First-principles data

We ran PBEsol on the band of the bend of OH bonded to two Al (the highest in wavenumber of 3 such; 3 modes per cell) at the reacting site before the step O-H* + Si(nPr)Cl3 → O-Si(nPr)Cl2* + HCl on hydroxyl-terminated α-Al2O3(0001) (15.3 μ-OH/nm²) (1.4 nm² supercell) (remark: such values missed their lab check in r2SCAN+rVV10) and found that its harmonic band position averaged over modes with intensities as weights is 899 cm-1.
When a complex of a sulfur substitutional on arsenic and a hydrogen interstitial in CuAu-type In0.5Ga0.5As (In and Ga in alternate (001) planes (the real alloy is mostly random), charge 0, Cs symmetry, local vibrational mode: the 2nd highest of 5, a bend or wag of H across its bond to Ga) is calculated with r2SCAN, the vibrational frequency in the harmonic approximation is 786 cm-1, the harmonic vibrational frequency (64-site supercell, single k-point) is 785 cm-1 and the ω_harm (defect H → D) is 558 cm-1.
We ran PBEsol on the band of the skeletal bend at C bonded to two C and four Ru (mixed with the antisymmetric Ru-C stretch of C bonded to two C and four Ru; antisymmetric Ru-C stretch of CH bonded to two C and two Ru; one mode per cell) at the reacting site after the step RuCp2 → C10H9Ru* + H* (RuCp2 dissociates at a C-H bond of a ring) on uncovered (0001) face of ruthenium (1.0 nm² supercell) (remark: such values missed their lab check in r2SCAN+rVV10; the product may have lower forms) and found that its vibrational frequency in the harmonic approximation is 527 cm-1.
We ran rev-vdW-DF2 on the band of the C-C stretch of CH bonded to two C and Ru (the higher in wavenumber of 2 such; 2 modes per cell) at the reacting site after the step RuCp2 → Ru(C5H5)* + C5H5* on uncovered (111) face of iridium (1.0 nm² supercell) (remark: such values missed their lab check in r2SCAN+rVV10; the product may have lower forms) and found that its harmonic band position averaged over modes with intensities as weights is 1341 cm-1.
We ran PBEsol on the band of the scissor of NH2 bonded to Si (one mode per cell) at the reacting site after the step N-Hf(NH2)(NMe2)2* + NH3 → N-Hf(NH2)2(NMe2)* + HNMe2 (earlier: Hf(NMe2)4 binds at N-H and loses NMe2 as HNMe2, then NH3 replaces the grafted group's NMe2 with NH2, releasing HNMe2) on β-Si3N4(0001) with surface densities of 6.0 nm⁻² for NH2 and 6.0 nm⁻² for NH (1.5 nm² supercell) (remark: such values missed their lab check in r2SCAN+rVV10; another conformer than in r2SCAN+rVV10; the product may have lower forms) and found that its vibrational frequency in the harmonic approximation is 1457 cm-1.
When the band of the bend of OH bonded to Si (mixed with the Si-O stretch of OH bonded to Si; the higher in wavenumber of 2 such; one mode per cell) at the reacting site after the step In-O-H* + HfCl4 → In-O-HfCl3* + HCl (earlier: InMe3 binds at O-H and loses Me as CH4, then H2O replaces the grafted group's Me with OH, releasing CH4 (twice)) on hydroxylated (101) face of α-cristobalite SiO2 with 4.9 OH nm⁻² present as single silanols (1.6 nm² supercell) is calculated with PBEsol (remark: such values missed their lab check in r2SCAN+rVV10; another conformer than in r2SCAN+rVV10; the product may have lower forms), the vibrational frequency in the harmonic approximation is 1084 cm-1.
We ran r2SCAN+rVV10 on the band of the bend of OH bonded to two Zn (one mode per cell) at the reacting site after the step O-H* + O-MoO2Cl* → (O)2MoO2* + HCl (earlier: MoO2Cl2 binds at O-H and loses Cl as HCl) on amorphous InGaZnO4 with 6.9 OH per nm² (1.2 nm² cell) (remark: such values missed their lab check in r2SCAN+rVV10; one small patch, and a learned potential made the glass; the product may have lower forms) and found that its vibrational frequency in the harmonic approximation is 782 cm-1 and its harmonic wavenumber with deuterium substituted for hydrogen is 587 cm-1.
When a complex of a nitrogen substitutional on oxygen and a silicon substitutional on aluminum in rhombohedral perovskite LaAlO3 (charge 0, C1 symmetry, local vibrational mode: the only one, mainly a stretch of Si-N) is calculated with RPBE at r2SCAN's lattice (remark: its lab check passed, but had no case like this), the vibrational frequency in the harmonic approximation is 854 cm-1.
We ran rev-vdW-DF2 on the band of the rock of CH3 bonded to Si (the 3rd highest in wavenumber of 3 such; one mode per cell) at the reacting site after the step SiMe3(NMe2) → SiMe3* + NMe2* on uncovered (111) face of aluminum (1.1 nm² supercell) (remark: such values missed their lab check in r2SCAN+rVV10; the product may have lower forms) and found that its vibrational frequency in the harmonic approximation is 657 cm-1.
We ran PBEsol on the band of the symmetric N-H stretch of NH2 bonded to Si (2 modes per cell) at the reacting site before the step N-H* + Hf(NEtMe)4 → N-Hf(NEtMe)3* + HNEtMe on NH2/H-terminated Si(100)-(2×1) (one of each per dimer, all NH2 on the same side of the dimer row) (1.2 nm² supercell) and found that its harmonic band position averaged over modes with intensities as weights is 3391 cm-1.
When Al on Zn's site next to P on Te's site in ZnTe (F-43m) (charge 0, C3v symmetry, local vibrational mode: the 3rd highest of 6 found about its light atoms, 2-fold degenerate) is calculated with RPBE at r2SCAN's lattice (remark: the defect has a further local mode, which wasn't calculated; further local modes may be missing), the harmonic vibrational frequency (64-site supercell, single k-point) is 279 cm-1.
We ran RPBE at r2SCAN's lattice on a complex of a chlorine substitutional on oxygen and a hydrogen interstitial in monoclinic ZrO2 (charge -1, at a 3-fold site of O, C1 symmetry, local vibrational mode: the 3rd highest of 3) and found that its harmonic vibrational frequency (72-site supercell, single k-point) is 882 cm-1.